r2SCAN+rVV10 predicts that interstitial Li in trigonal Te (space group P3121) has a Bader charge of the Li atom in charge state +1 of 0.88 e.

r2SCAN predicts that a Li interstitial in zinc-blende gallium(III) arsenide (space group F4̄3m) has a Bader charge of the Li atom in charge state +1 of 0.87 e.

r2SCAN+rVV10 gives a top Li atom (originally bonded to 5 F) carrying 1 HCOO (the surface has 1 F fewer) on LiF(100) (1.18 nm² cell) a q_Bader(Li) of 0.91 e, a sum of the Bader charges of the ligands of -0.91 e, a Li atom outward displacement of -0.01 angstrom, a minimum Li-surface bond length of 1.91 angstrom and a no. of Li-surface bonds left of 4.